compound & space group & functional & shear modulus [GPa] & Young's modulus of elasticity [GPa] \\
\hline
NdHTe & P4/nmm, no. 129 & r2SCAN+rVV10 & 41 & 102 \\